Calculations on aqueous SiF2-O in the ring SiF2O(SiH2O)2 (before any attack on the bond shown by the dash) with B3LYP-D4/C-PCM yield a length of the Si–O bond to the leaving group of 1.611 angstrom.
Calculations on O_i defect in an MIM stack, Pt(111)/a-ZrO2/Pt(111) (1.1 Å from the outermost electrode layer at interface 1, areal density 9.9×10¹³ cm⁻²) with r2SCAN (remark: one site in one model; only its sign was checked against measurements) yield an electron barrier shift (positive for an increase in effective work function) of -0.01 eV.
Calculations on an O atom (bonded to 1 In, 1 Ga and 2 Zn at 1.97 to 2.25 Å) in non-crystalline In–Ga–Zn oxide with [In]:[Ga]:[Zn] = 2:1:1 (defect-free, melt-quenched sample 7) with r2SCAN with semicore states (remark: such values missed their lab check; a learned potential made the glass; the sign means little, as η is near 1) yield a ¹⁷O C_Q of -2.35 MHz.
With r2SCAN+rVV10, we obtain for Sr-doped monoclinic ZrO2 (P21/c) with Sr on 6.25% of cation sites and charge-compensating vacancies on 3.12% of O sites (epitaxially strained to the (001) plane of the polar phase at -2% biaxial strain, in its own lowest-energy orientation, single Zr30Sr2O62 SQS) a Born effective charge Z* of Sr (average) of 2.69 e, a Born effective charge Z* of Zr (average) of 5.25 e and a Born effective charge Z* of O (average) of -2.63 e.
With r2SCAN on HSE06 geometries, we obtain for a Mn_{i} center in Si (charge +1, spin 2, about C3v symmetry, nucleus: Si with 4 Si at 2.36 to 2.41 Å and 1 Mn at 2.73 Å, 2.73 Å from the atom with the most spin, mean of 3 alike) a Voronoi spin population of the atom of 0.030 electrons.
With r2SCAN+rVV10, we obtain for Mg-substituted polar orthorhombic Hf0.5Zr0.5O2 with Mg on 3.12% of cation sites and 1.56% of the O sites vacant to compensate it ((001) film, -2% biaxial strain, Zr16Hf15MgO63 SQS cell, homogeneous polarization switching via the tetragonal phase) a saddle-point volume per cation site of 32.54 Å3 and a calculated VBM–CBM gap (at the transition state) of 4.46 eV.
With r2SCAN, we obtain for cerium-doped HfO2, antipolar orthorhombic phase (Pbca), dopant concentration 6.25% of cation sites (epitaxially strained to the (001) plane of the polar phase at +2% biaxial strain, in its own lowest-energy orientation, single Hf30Ce2O64 SQS) (remark: not checked against measurements) a shortest pseudocubic lattice parameter of 4.960 angstrom, a middle pseudocubic lattice parameter of 5.159 angstrom and a longest edge of the pseudocubic cell of 5.374 angstrom.
With r2SCAN+rVV10, we obtain for Dy-substituted polar orthorhombic Hf0.5Zr0.5O2 with Dy on 18.8% of cation sites and 4.69% of the O sites vacant to compensate it (σ = 0, Hf13Zr13Dy6O61 SQS (one configuration), monodomain, direction 1 = longest axis, direction 3 = +P defined from the fluorite structure) (remark: not checked against measurements; the polar phase is strongly distorted; a more distorted form of the stress-free polar phase is lower; functionals disagree widely) a film piezoelectric modulus d33,f under substrate clamping, along c of -0.36 pm/V.